We ran r2SCAN+U+rVV10 on monoclinic NiMn$_{2}$I$_{6}$ (space group #12) and found that its volume magnetization μ$_{0M}$ is 0.32 T.
We ran r2SCAN+U on cubic La$_{2}$Pu$_{2}$O$_{7}$ (space group #227) and found that its volume magnetization μ$_{0M}$ is 0.54 T.
When tetragonal MnTiN$_{2}$ (space group #141) is calculated with DFT-r2SCAN, the volume magnetization μ$_{0M}$ is 1.13 T and the degree of spin polarisation at the Fermi energy is -13 %.
When RbK2PuI6 (space group R3, No. 146) is calculated with r2SCAN+U, the volume magnetization μ$_{0M}$ is 0.12 T.